Simulation summary

DFT-HSE06 run on Mg₂LaPt₂ (I4/mmm, tetragonal), (100) facet, 6.1 Å film (remark: doubtful) finished: average DOS within approximately ±0.2 eV of the Fermi level = 0.209 states/eV per atom
DFT-PBEsol run on Heusler NbCo₂Al, Nb-site Zr (Zr_Nb), 1 in 8 finished: average DOS within approximately ±0.4 eV of the Fermi level = 0.513 states/eV per atom, spin polarisation near the Fermi level = 27.98 %, total magnetization of the cell = 14.98 Bohr magnetons, max. atomic spin moment ms = 0.990 Bohr magnetons
HSE12s run on InGa4As5 (Cm), (010) surface, 4.1 Å film finished: calculated energy band gap = 2.23 eV; vs measured: Ga0.8In0.2As (alloy, F-43m): band gap = 1.13 eV (film, 300 K, direct, epitaxial single crystal on (100) GaAs, n = 1e17 to 1e18 cm-3, electroreflectance)
DFT-HSE06 run on KSr₂RuO₅ (Immm, orthorhombic), (010) facet, 12.2 Å film (remark: not the ground state; doubtful: it includes the strain energy of another functional's geometry) finished: surface energy γ = 0.96 J m-2
DFT-HSE06 run on ScIrGa (Pnma), (001) surface, 3.7 Å film finished: average DOS within approximately ±0.2 eV of the Fermi level = 0.319 states/eV per atom
vdW-DF2 run on FePt (iron platinum) (C2/m, monoclinic) finished: net spin moment = 1.60 μ_B/atom; vs measured: FePt (L1_0, P4/mmm): saturation moment per atom = 1.7 μB (approximate value, magnetometry)
WC run on AuGaSe₂ (I4̄2m, tetragonal) finished: electron band mass = 0.42 m_0
HISS run on GaAl₂AsSb₂ (I4̄m2, tetragonal), (100) facet, 6.4 Å film finished: calculated energy band gap = 0.66 eV
DFT-HSE06 run on SnSi9 (Cm), Ge substituting for Si (site 1 of 5), 1 in 27 (remark: doubtful: the k-points may have missed a band edge, or a crossing of bands) finished: calculated width of the largest electronic gap close to EF = 0.758 eV, calculated occupied-unoccupied gap = 0.758 eV
OFR2 run on CaSc₄Se₅ (C2/m, monoclinic) finished: average DOS within approximately ±0.4 eV of the Fermi level = 0.485 states/eV per atom
HISS+SOC run on La2AlSi (Amm2), (010) surface, 11.2 Å film finished: calculated energy band gap = 0.00 eV
rev-vdW-DF2 run on Y3Pt4Ge4 (C2/m), neutral Y interstitial, 33-atom cell, from the pure elements (remark: doubtful: it includes the strain energy of another functional's geometry) finished: ΔEf = 2.40 eV
DFT-r2SCAN run on ZrGa2 (Cmmm), Hf substituting for Zr, 8.33% Hf finished: lattice constant a = 3.984 Å, cell length b = 12.92 Å, unit-cell edge length c = 4.115 Å, average of the 12 shortest interatomic distances from the doping site = 2.935 Å, atomic volume change ΔΩ/Ω0 = -0.276 %
DFT (LDA) run on V₂Sn₃S₁₀ (C2/m, monoclinic), 2D sheet, 2 layers (remark: doubtful) finished: vacuum work function = 6.10 eV
DFT-HSE06 run on In₃Ga₄P₅As₂ (Cm, monoclinic), neutral F in an interstitial position (Fᵢ), 42-atom cell finished: calculated occupied-unoccupied gap = 0.000 eV
DFT-PBEsol run on Zr3Fe (Cmcm), (100) surface, 8.1 Å film finished: net spin moment = 0.13 μ_B/atom
DFT-PBEsol run on MoNi₉Al₂ (P4/mmm, tetragonal), Ni-site Zn (Zn_Ni) (site 3 of 4), 1 in 36 finished: substitution energy E_sub = 0.24 eV
MACE-MPA-0 (machine-learned potential) run on Pd5Zn (C2/m) finished: cell volume per atom = 15.2 Å³ per atom
DFT-r2SCAN run on Pt₄NiCo₅ (Cmmm, orthorhombic) finished: polycrystalline longitudinal elastic wave velocity vl = 4.850 km s⁻¹, polycrystalline transverse sound velocity = 2.489 km s⁻¹, θD from elastic constants = 354.3 K
HSEsol run on AuAg12Sn3 (Amm2), neutral Sn-on-Ag antisite (site 6 of 7), 32-atom cell finished: average DOS within approximately ±0.4 eV of the Fermi level = 0.241 states/eV per atom
LDA+U run on Y₂VAsO₈ (I4̄m2, tetragonal) finished: electron band mass = 2.17 m_0
DFT (LDA) run on Pd₇AlGe₂ (I4/mmm, tetragonal), (100) facet, 4.0 Å film (remark: doubtful: it includes the strain energy of another functional's geometry) finished: surface energy γ = 1.79 J m-2
DFT-PBEsol run on YMn2GeSi (I4mm), (100) surface, 5.8 Å film finished: net spin moment = 0.83 μ_B/atom
DFT-r2SCAN run on CaAg2S2 (P-3m1), (11-20) surface, 8.3 Å film finished: surface energy γ = 0.68 J m-2